First-principles data

Formula & Space group & Case & Method & Result \\
\hline
In$_2$Al$_3$P$_3$As$_2$ & Cm, #8 & (010) slab, 6.1 Å thick layer & HSE06 & ionization energy 5.83 eV \\
CaY$_3$Zr$_2$N$_6$ & C2/m, #12 & (100) slab, 21.3 Å thick layer & optB88-vdW & vacuum work function 2.62 eV \\